DFT results

We ran DFT (r2SCAN) on Ca2MgZn4In3 (P-4m2) and found that its N_3d(EF) of Ca in states/(eV·Ca atom) is 0.45, its N_3d(EF) of Zn in states/(eV·Zn atom) is 0.010, its N_5s(EF) of In in states/(eV·In atom) is 0.029 and its N_5p(EF) of In in states/(eV·In atom) is 0.65.
We ran DFT (r2SCAN) on WGeAs (C2/m) and found that its N_5d(EF) of W in states/(eV·W atom) is 0.25, its N_4s(EF) of Ge in states/(eV·Ge atom) is 0.007, its N_4p(EF) of Ge in states/(eV·Ge atom) is 0.039, its N_4s(EF) of As in states/(eV·As atom) is 0.008 and its N_4p(EF) of As in states/(eV·As atom) is 0.029.
When HfTiAl2 (P4/mmm) is calculated with DFT (r2SCAN), the N_5d(EF) of Hf in states/(eV·Hf atom) is 0.88, the N_3d(EF) of Ti in states/(eV·Ti atom) is 1.44 and the N_3p(EF) of Al in states/(eV·Al atom) is 0.22.
We ran DFT (r2SCAN) on Gd₃InN (gadolinium indium nitride) (Pm3̄m, #221) and found that its N_5d(EF) of Gd in states/(eV·Gd atom) is 0.48, its N_4f(EF) of Gd in states/(eV·Gd atom) is 0.006, its N_5s(EF) of In in states/(eV·In atom) is 0.00, its N_5p(EF) of In in states/(eV·In atom) is 0.018 and its N_2p(EF) of N in states/(eV·N atom) is 0.030.
When V5W2Mo5 (C2/m) is calculated with DFT (r2SCAN), the N_3d(EF) of V in states/(eV·V atom) is 0.71, the N_5d(EF) of W in states/(eV·W atom) is 0.31 and the N_4d(EF) of Mo in states/(eV·Mo atom) is 0.32.
We ran r2SCAN+rVV10 on MnCr3Te8 (R-3m) and found that its N_3d(EF) of Mn in states/(eV·Mn atom) is 0.15, its N_3d(EF) of Cr in states/(eV·Cr atom) is 0.25, its N_5s(EF) of Te in states/(eV·Te atom) is 0.008 and its N_5p(EF) of Te in states/(eV·Te atom) is 0.40.
When the Y-Ru-Ga compound Y₅Ru₂Ga (I4/mcm, #140) is calculated with DFT (r2SCAN), the N_4d(EF) of Y in states/(eV·Y atom) is 0.69, the N_4d(EF) of Ru in states/(eV·Ru atom) is 0.38, the N_4s(EF) of Ga in states/(eV·Ga atom) is 0.019 and the N_4p(EF) of Ga in states/(eV·Ga atom) is 0.42.
When TiNb3Mo (Cm) is calculated with DFT (r2SCAN), the N_3d(EF) of Ti in states/(eV·Ti atom) is 1.35, the N_4d(EF) of Nb in states/(eV·Nb atom) is 0.92 and the N_4d(EF) of Mo in states/(eV·Mo atom) is 0.66.
When B2 TlYb is calculated with DFT (r2SCAN), the N_5d(EF) of Yb in states/(eV·Yb atom) is 0.39, the N_4f(EF) of Yb in states/(eV·Yb atom) is 0.56, the N_6s(EF) of Tl in states/(eV·Tl atom) is 0.037 and the N_6p(EF) of Tl in states/(eV·Tl atom) is 0.40.
We ran DFT (r2SCAN) on the Ni-Zn-Ga compound Ni₅Zn₂Ga (I4/mmm, #139) and found that its N_3d(EF) of Ni in states/(eV·Ni atom) is 0.66, its N_3d(EF) of Zn in states/(eV·Zn atom) is 0.015, its N_4s(EF) of Ga in states/(eV·Ga atom) is 0.038 and its N_4p(EF) of Ga in states/(eV·Ga atom) is 0.27.
When Ti2AuB2 (Cmmm) is calculated with DFT (r2SCAN), the N_3d(EF) of Ti in states/(eV·Ti atom) is 0.62, the N_5d(EF) of Au in states/(eV·Au atom) is 0.14 and the N_2p(EF) of B in states/(eV·B atom) is 0.078.
When the Ir-Cu-Zn compound Ir₂CuZn (C2/m, #12) is calculated with DFT (r2SCAN), the N_5d(EF) of Ir in states/(eV·Ir atom) is 1.34, the N_3d(EF) of Cu in states/(eV·Cu atom) is 0.32 and the N_3d(EF) of Zn in states/(eV·Zn atom) is 0.025.
We ran DFT (r2SCAN) on ordered LaGa₁.₅Al₁.₅ (Pm, #6) and found that its N_5d(EF) of La in states/(eV·La atom) is 0.43, its N_4f(EF) of La in states/(eV·La atom) is 0.068, its N_4s(EF) of Ga in states/(eV·Ga atom) is 0.018, its N_4p(EF) of Ga in states/(eV·Ga atom) is 0.19 and its N_3p(EF) of Al in states/(eV·Al atom) is 0.21.
When the Y-Mg-Pd compound YMgPd₄ (F4̄3m, #216) is calculated with DFT (r2SCAN), the N_4d(EF) of Y in states/(eV·Y atom) is 0.32 and the N_4d(EF) of Pd in states/(eV·Pd atom) is 0.41.
We ran DFT (r2SCAN) on the Hf-Ti-Al compound Hf₂TiAl₃ (P6₃/mmc, #194) and found that its N_5d(EF) of Hf in states/(eV·Hf atom) is 0.74, its N_3d(EF) of Ti in states/(eV·Ti atom) is 1.52 and its N_3p(EF) of Al in states/(eV·Al atom) is 0.19.
When PbPd₂O₄ (lead palladium oxide) (I4₁/a, #88) is calculated with DFT (r2SCAN), the N_6s(EF) of Pb in states/(eV·Pb atom) is 0.22, the N_6p(EF) of Pb in states/(eV·Pb atom) is 0.020, the N_4d(EF) of Pd in states/(eV·Pd atom) is 0.87 and the N_2p(EF) of O in states/(eV·O atom) is 0.24.
We ran DFT (r2SCAN) on the La-Cu-Au compound La₂Cu₂Au₃ (Cmcm, #63) and found that its N_5d(EF) of La in states/(eV·La atom) is 1.05, its N_4f(EF) of La in states/(eV·La atom) is 0.13, its N_3d(EF) of Cu in states/(eV·Cu atom) is 0.077 and its N_5d(EF) of Au in states/(eV·Au atom) is 0.064.
When the W-Rh-Pd compound WRh₂Pd₄ (C2/m, #12) is calculated with DFT (r2SCAN), the N_5d(EF) of W in states/(eV·W atom) is 0.74, the N_4d(EF) of Rh in states/(eV·Rh atom) is 0.81 and the N_4d(EF) of Pd in states/(eV·Pd atom) is 0.46.
We ran DFT (r2SCAN) on the Sc-Hf-Pt compound ScHf₃Pt₁₂ (P4/mmm, #123) and found that its N_3d(EF) of Sc in states/(eV·Sc atom) is 0.056, its N_5d(EF) of Hf in states/(eV·Hf atom) is 0.072 and its N_5d(EF) of Pt in states/(eV·Pt atom) is 0.30.
When La₃Pt₅Si (lanthanum platinum silicide) (Imma, #74) is calculated with DFT (r2SCAN), the N_5d(EF) of La in states/(eV·La atom) is 0.55, the N_4f(EF) of La in states/(eV·La atom) is 0.059, the N_5d(EF) of Pt in states/(eV·Pt atom) is 0.21 and the N_3p(EF) of Si in states/(eV·Si atom) is 0.46.
We ran DFT (r2SCAN) on the Ta-W-Ga compound Ta₂WGa₂ (P4/mbm, #127) and found that its N_5d(EF) of Ta in states/(eV·Ta atom) is 0.35, its N_5d(EF) of W in states/(eV·W atom) is 0.46, its N_4s(EF) of Ga in states/(eV·Ga atom) is 0.004 and its N_4p(EF) of Ga in states/(eV·Ga atom) is 0.067.
We ran DFT (r2SCAN) on the Ti-Ta-Fe compound TiTaFe₂ (Fm3̄m, #225) and found that its N_3d(EF) of Ti in states/(eV·Ti atom) is 0.32, its N_5d(EF) of Ta in states/(eV·Ta atom) is 0.47 and its N_3d(EF) of Fe in states/(eV·Fe atom) is 0.43.
When the Mn-Pd-Pt compound Mn₂Pd₂Pt (Immm, #71) is calculated with DFT (r2SCAN), the N_3d(EF) of Mn in states/(eV·Mn atom) is 0.23, the N_4d(EF) of Pd in states/(eV·Pd atom) is 0.29 and the N_5d(EF) of Pt in states/(eV·Pt atom) is 0.20.
We ran DFT (r2SCAN) on ScNi4 (C2/m) and found that its N_3d(EF) of Sc in states/(eV·Sc atom) is 0.36 and its N_3d(EF) of Ni in states/(eV·Ni atom) is 0.77.
When HfRh₆Ge₄ (hafnium rhodium germanide) (P6̄m2, #187) is calculated with DFT (r2SCAN), the N_5d(EF) of Hf in states/(eV·Hf atom) is 0.49, the N_4d(EF) of Rh in states/(eV·Rh atom) is 0.44, the N_4s(EF) of Ge in states/(eV·Ge atom) is 0.041 and the N_4p(EF) of Ge in states/(eV·Ge atom) is 0.14.
When La₂Pt₄GaP₃ (lanthanum platinum gallium phosphide) (P4̄m2, #115) is calculated with DFT (r2SCAN), the N_5d(EF) of La in states/(eV·La atom) is 0.35, the N_4f(EF) of La in states/(eV·La atom) is 0.096, the N_5d(EF) of Pt in states/(eV·Pt atom) is 0.27, the N_4s(EF) of Ga in states/(eV·Ga atom) is 0.094, the N_4p(EF) of Ga in states/(eV·Ga atom) is 0.28 and the N_3p(EF) of P in states/(eV·P atom) is 0.29.
We ran DFT (r2SCAN) on Sc3ZrAl4 (Pmma) and found that its N_3d(EF) of Sc in states/(eV·Sc atom) is 0.70, its N_4d(EF) of Zr in states/(eV·Zr atom) is 1.20 and its N_3p(EF) of Al in states/(eV·Al atom) is 0.19.
We ran r2SCAN+U on Sr₄MgFe₃O₁₂ (strontium magnesium iron oxide) (Im3̄m, #229) and found that its N_4d(EF) of Sr in states/(eV·Sr atom) is 0.018, its N_3d(EF) of Fe in states/(eV·Fe atom) is 0.10 and its N_2p(EF) of O in states/(eV·O atom) is 0.41.
We ran DFT (r2SCAN) on SrYAu (P4/nmm) and found that its N_4d(EF) of Sr in states/(eV·Sr atom) is 1.20, its N_4d(EF) of Y in states/(eV·Y atom) is 1.70 and its N_5d(EF) of Au in states/(eV·Au atom) is 0.072.
We ran DFT (r2SCAN) on Sr₃Zn₂Si₃ (strontium zinc silicide) (Cmcm, #63) and found that its N_4d(EF) of Sr in states/(eV·Sr atom) is 0.75, its N_3d(EF) of Zn in states/(eV·Zn atom) is 0.008 and its N_3p(EF) of Si in states/(eV·Si atom) is 0.27.
When the Ti-Ni-Rh-Ga compound TiNiRhGa (I4̄m2, #119) is calculated with DFT (r2SCAN), the N_3d(EF) of Ti in states/(eV·Ti atom) is 0.29, the N_3d(EF) of Ni in states/(eV·Ni atom) is 0.23, the N_4d(EF) of Rh in states/(eV·Rh atom) is 0.13, the N_4s(EF) of Ga in states/(eV·Ga atom) is 0.003 and the N_4p(EF) of Ga in states/(eV·Ga atom) is 0.13.
We ran DFT (r2SCAN) on the La-Co-Sn compound La₅CoSn₂ (Pbam, #55) and found that its N_5d(EF) of La in states/(eV·La atom) is 0.51, its N_4f(EF) of La in states/(eV·La atom) is 0.044, its N_3d(EF) of Co in states/(eV·Co atom) is 0.18, its N_5s(EF) of Sn in states/(eV·Sn atom) is 0.004 and its N_5p(EF) of Sn in states/(eV·Sn atom) is 0.11.